Computed values

With DFT (LDA), we obtain for t-Hf0.5Zr0.5O2 (space group P42/nmc) co-doped with 12.5% Al and 6.25% Ge on cation sites plus 3.12% compensating V_O per O site (fully relaxed Hf13Zr13Al4Ge2O62 supercell, one special quasi-random structure) (remark: not checked against measurements; the tetragonal cell is distorted, and is tetragonal only on average) a minimum pseudocubic lattice parameter of 4.977 Å, an intermediate axis length of the pseudocubic unit cell of 4.981 Å and a longest pseudocubic axis of 5.114 Å. Calculations on monoclinic (P21/c) HfO2 with Ca on 3.12% of the cation sites and compensating vacancies on 1.56% of the O sites (clamped to the polar phase's (001) plane at +1% biaxial strain, in its own lowest orientation, one quasi-random Hf31CaO63 cell) with DFT-PBEsol (remark: not checked against measurements) yield a minimum pseudocubic lattice parameter of 5.071 Å, an intermediate axis length of the pseudocubic unit cell of 5.235 Å and a longest pseudocubic axis of 5.285 Å. With r2SCAN+rVV10, we obtain for t-ZrO2 (space group P42/nmc) co-doped with 6.25% La and 3.12% Si on cation sites plus 1.56% compensating V_O per O site (fully relaxed Zr29La2SiO63 supercell, one special quasi-random structure) (remark: not checked against measurements) a minimum pseudocubic lattice parameter of 5.120 Å, an intermediate axis length of the pseudocubic unit cell of 5.120 Å and a longest pseudocubic axis of 5.195 Å. Calculations on antipolar HfO2 (orthorhombic, Pbca, No. 61) with cation-site occupancies of 6.25% Y and 3.12% Ce and a compensating O-site vacancy fraction of 1.56% (fully relaxed Hf29Y2CeO63 supercell, one special quasi-random structure) with DFT-r2SCAN yield a minimum pseudocubic lattice parameter of 5.040 Å, an intermediate axis length of the pseudocubic unit cell of 5.103 Å and a longest pseudocubic axis of 5.248 Å. With r2SCAN+rVV10, we obtain for tetragonal HfO2 (P42/nmc) with cation sites 12.5% occupied by Mo and 6.25% vacant as charge compensation (fully relaxed Hf26Mo4O64 supercell, one special quasi-random structure) (remark: not checked against measurements; the tetragonal cell is distorted, and is tetragonal only on average) a minimum pseudocubic lattice parameter of 5.035 Å, an intermediate axis length of the pseudocubic unit cell of 5.053 Å and a longest pseudocubic axis of 5.221 Å. Calculations on Ge-doped tetragonal Hf0.5Zr0.5O2 (P42/nmc) with 6.25% of the cation sites substituted (-3% biaxial strain relative to the polar phase's (001) plane, lowest-energy orientation for this phase, one Hf15Zr15Ge2O64 SQS cell) with DFT (LDA) (remark: not checked against measurements; the tetragonal cell is distorted, and is tetragonal only on average) yield a minimum pseudocubic lattice parameter of 4.827 Å, an intermediate axis length of the pseudocubic unit cell of 5.058 Å and a longest pseudocubic axis of 5.209 Å. With DFT-PBEsol, we obtain for Al-doped monoclinic ZrO2 (P21/c) with Al on 6.25% of cation sites and charge-compensating vacancies on 1.56% of O sites (0% biaxial strain relative to the polar phase's (001) plane, lowest-energy orientation for this phase, one Zr30Al2O63 SQS cell) (remark: not checked against measurements) a minimum pseudocubic lattice parameter of 5.033 Å, an intermediate axis length of the pseudocubic unit cell of 5.241 Å and a longest pseudocubic axis of 5.284 Å. With DFT-HSE06, we obtain for Zr-doped tetragonal HfO2 (P42/nmc) with 50% of the cation sites substituted (fully relaxed Hf16Zr16O64 supercell, one special quasi-random structure) a minimum pseudocubic lattice parameter of 5.066 Å, an intermediate axis length of the pseudocubic unit cell of 5.066 Å and a longest pseudocubic axis of 5.194 Å. Calculations on t-ZrO2:Ba (P42/nmc) with 6.25% Ba on the cation sublattice and 3.12% charge-compensating V_O on the O sublattice (-2% biaxial strain relative to the polar phase's (001) plane, lowest-energy orientation for this phase, one Zr30Ba2O62 SQS cell) with r2SCAN+rVV10 (remark: not checked against measurements; the tetragonal cell is distorted, and is tetragonal only on average) yield a minimum pseudocubic lattice parameter of 4.955 Å, an intermediate axis length of the pseudocubic unit cell of 5.209 Å and a longest pseudocubic axis of 5.279 Å. Calculations on undoped tetragonal HfO2 (P42/nmc) with charge-uncompensated vacancies on 3.12% of O sites (epitaxially matched to polar-phase (111) at -2% in-plane biaxial strain, oriented to minimize its own energy, Hf32O62 cell) with DFT-r2SCAN (remark: not checked against measurements; the tetragonal cell is distorted, and is tetragonal only on average) yield a minimum pseudocubic lattice parameter of 5.100 Å, an intermediate axis length of the pseudocubic unit cell of 5.102 Å and a longest pseudocubic axis of 5.268 Å. Calculations on tetragonal P42/nmc ZrO2 with N occupying 3.12% of anion sites and compensating V_O on 1.56% of O sites (epitaxially matched to polar-phase (111) at -2% in-plane biaxial strain, oriented to minimize its own energy, Zr32O61N2 cell) with DFT-PBEsol (remark: not checked against measurements; the tetragonal cell is distorted, and is tetragonal only on average) yield a minimum pseudocubic lattice parameter of 5.069 Å, an intermediate axis length of the pseudocubic unit cell of 5.070 Å and a longest pseudocubic axis of 5.153 Å. With DFT-r2SCAN, we obtain for tetragonal (P42/nmc) HfO2 co-doped with 3.12 at.% Sc and 3.12 at.% Ta (cation basis) (fully relaxed Hf30ScTaO64 supercell, one special quasi-random structure) (remark: not checked against measurements; the tetragonal cell has distorted in this method) a minimum pseudocubic lattice parameter of 5.061 Å, an intermediate axis length of the pseudocubic unit cell of 5.085 Å and a longest pseudocubic axis of 5.196 Å.